Calculated properties

Cu2Sc2STe3 (space group C2) (+1.5% biaxial strain in the (100) plane) was studied in DFT-LDA, where its E(ε) − E(0) equals 2.912 meV atom⁻¹ and its mean in-plane stress σ$_{∥}$ (positive = tensile) equals 1.453 GPa. Within bond-order (force field), zinc-blende CdSe (space group F$\bar{4}$3m, cubic) (+2% biaxial strain in the (110) plane) is found to have an E(ε) − E(0) of 5.980 meV atom⁻¹ and a mean in-plane stress σ$_{∥}$ (positive = tensile) of 1.723 GPa. Al4PAs2Sb (space group P-42m) (-1.2% uniaxial strain along [110]) was studied in GFN1-xTB (tight binding), where its E(ε) − E(0) equals 0.593 meV atom⁻¹ and its axial stress under uniaxial loading (tensile positive) equals -0.756 GPa. Within r2SCAN+rVV10, AlN$_{7}$Sc$_{6}$ (space group Immm, orthorhombic) (-1.6% biaxial strain in the (001) plane) is found to have an E(ε) − E(0) of 9.236 meV atom⁻¹ and a mean in-plane stress σ$_{∥}$ (positive = tensile) of -8.677 GPa.